Q: What does DFT (r2SCAN) give for ordered Mo0.5W0.5Fe3Si2 (I4/mmm)?
A: The V/N is 11.0 Å^3/atom.

Task: estimate the PET-MAD-S 1.6 (machine-learned potential) result for InGa2B2P5 (R3m).
Answer: V/N 17.6 Å^3/atom